Calculated properties

## orthorhombic HgCdSeTe (Pmn2₁)
HSE06 results
calculated band gap: 0.43 eV

## rhombohedral Cu₃AuSn₆ (R3̄m), -3% axial strain along [0001] at fixed cross-section
HSE06 results
density of states within about 0.2 eV of the Fermi level: 0.335 states/eV per atom
energy relative to the unstrained cell: 7.296 meV/atom
uniaxial stress, positive in tension: -3.798 GPa

## monoclinic CaCoS₂O₈ (C2/m), +1% axial strain along [100] at fixed cross-section
r²SCAN results
net moment: 0.25 μB per atom

## orthorhombic Zr₃GeN (Cmcm)
r2SCAN+D3(BJ) results
volume: 16.7 Å³ per atom